Calculated properties

* TiNb4V3O10 (C2/c), (001) surface: r2SCAN+U E_surf 1.65 J m⁻²
* WRu (P4/mmm), (101) surface: r²SCAN E_surf 2.70 J m⁻²
* LiFe2AlRh2O8 (P43212), (100) surface: r2SCAN+U (remark: may be polar) E_surf 1.68 J m⁻²
* (111) HfOZr surface (P2₁/c): r²SCAN E_surf 2.05 J m⁻²
* (011̄8) Mo₃V₂ surface (R3̄m): r²SCAN E_surf 3.20 J m⁻²
* (110) AlIrOsTi surface (F4̄3m): r²SCAN E_surf 2.94 J m⁻²
* (101̄) Ge₂K₂Se₃ surface (C2/m): r2SCAN+rVV10 E_surf 0.30 J m⁻²
* (210) InNaSb₄ surface (F222): r2SCAN+rVV10 (remark: may be polar) E_surf 0.49 J m⁻²
* RbPrZnS3 (Cmcm), (010) surface: r2SCAN+rVV10 E_surf 0.37 J m⁻²
* (111) AlGd₃O₁₂Ta₄ surface (Pm): r²SCAN (remark: may be polar) E_surf 1.53 J m⁻²
* (101̄) CoNi₅S₄ surface (C2), treated as non-magnetic: GGA-PBEsol E_surf 1.02 J m⁻²
* (1̄31) BiLu₇Mo₄O₂₄ surface (P1): r2SCAN+U E_surf 0.81 J m⁻²